| Compound | System | Theory | Remark | Ground-state Bader charge of O [e] |
|---|---|---|---|---|
| sandwich of non-crystalline Al2O3 between molybdenum (110) slabs enriched in oxygen by 6.2 atoms per nm² | O atom (bonded to 1 Nb at 2.04 Å and 3 Mo at 2.09 to 2.16 Å; bonded to the added Nb; 1.3 Å outside the electrode's outer plane) at Nb on Al's site (2.1 Å into the amorphous Al2O3 from the electrode's outer plane) in a stack | r²SCAN | one small model of the interface; the stack has a lower, rebuilt form | -1.20 |